Within r2SCAN+rVV10, polar orthorhombic (Pca21) HfO$_2$ with Ba on 6.25% of the cation sites and compensating vacancies on 3.12% of the O sites ((111) film, biaxial strain ε = 0%, one quasi-random cation arrangement in a Hf$_{30}$Ba$_2$O$_{62}$ cell) is found to have an effective coordination number of Ba of 6.7, a mean bond length of barium atoms of 2.599 angstrom, an effective coordination number of Hf of 6.5, a mean bond length of hafnium atoms of 2.125 angstrom, an effective coordination number of O of 3.2 and a mean bond length of oxygen atoms of 2.125 angstrom.

Ba-substituted perovskite SrTiO$_3$ (4 Ba on Sr sites per 8 formula units) (one quasi-random cell, (111) film at 0% biaxial strain, space group Cc) was studied in r2SCAN+rVV10 (remark: not checked against measurements; for one orientation of the dopants), where its effective coordination number of Ba equals 11.9, its maximum displacement of barium atoms from their ideal sites equals 0.07 angstrom, its avg. bond distance for Ti equals 1.955 angstrom, its d$_{min}$ of Ti bonds equals 1.877 angstrom, its effective coordination number of Ti equals 5.6 and its maximum displacement of titanium atoms from their ideal sites equals 0.15 angstrom.